Calculated properties

compound, system, method, remark, result
gas-phase reaction Sb(OMe)3 + NH3 → Sb(NH2)(OMe)2 + MeOH, -, ωB97M(2)//PBE0-D3(BJ), not checked against measurements; the barrier from the reactants' complex may be much higher, "ΔH‡ (298 K), one step, relative to separated reactants 55.5 kJ mol⁻¹"
the gas-phase protolysis WO2Cl2 + N2H4 → WO2(NH2NH)Cl + HCl, -, ωB97M-V//ωB97X-D3(BJ), this method missed its lab check on activation energies, ΔH‡(298 K) relative to separated reactants on the singlet surface 9.6 kJ mol⁻¹
gas-phase reaction MoOF4 + Si(NH2)(OSiH3)3 → Mo(NHSi(OSiH3)3)(OH)F4, second reactant: a molecular model of an amino group on oxide; surface modeled: silicon oxynitride, PBE0-D3(BJ)//ωB97X-D3(BJ), not checked against measurements, ΔH‡(298 K) relative to separated reactants on the singlet surface 126.0 kJ mol⁻¹
the gas-phase reaction SiHMe(OEt)2 + HF → SiHMeF(OEt) + EtOH, -, PBE0-D3(BJ), not checked against measurements; the barrier from the reactants' complex may be much higher, "ΔH‡ (298 K), one step, relative to separated reactants 42.8 kJ mol⁻¹; entropy of the transition state relative to the separated reactants at 298 K and 1 bar, single step -155 J/(mol K)"
the gas-phase reaction GaCl2(NMe2) → GaHCl2 + MeN=CH2, -, ωB97M-V//PBE0-D3(BJ), not checked against measurements, "ΔH^‡(298 K), single step 184.0 kJ mol⁻¹; Gibbs free energy of activation at 298 K and 1 bar (one step) 184 kJ mol⁻¹; Gibbs free energy of activation at 500 K and 1 bar (one step) 184 kJ mol⁻¹; Gibbs free energy of activation at 700 K and 1 bar (one step) 183 kJ mol⁻¹"
gas-phase reaction CH3CH2CH2N(CH3)CH3 → HN(CH3)2 + CH3CHCH2, -, ωB97M-V//PBE0-D3(BJ) in PySCF, this method missed its lab check on main-group barriers, ΔH‡_298 (single step) 281.4 kJ mol⁻¹
gas-phase reaction P(OtBu)3 → P(OH)(OtBu)2 + Me2C=CH2, -, r2SCAN-D4//PBE0-D3(BJ), not checked against measurements, "ΔH^‡(298 K), single step 184.8 kJ mol⁻¹"
gas-phase reaction SeH(OMe) → Se + MeOH, -, ωB97M-V//PBE0-D3(BJ), not checked against measurements; the products need a change of spin, "ΔH^‡(298 K), single step 169.4 kJ mol⁻¹; Gibbs free energy of activation at 298 K and 1 bar (one step) 171 kJ mol⁻¹; Gibbs free energy of activation at 500 K and 1 bar (one step) 172 kJ mol⁻¹; Gibbs free energy of activation at 700 K and 1 bar (one step) 174 kJ mol⁻¹"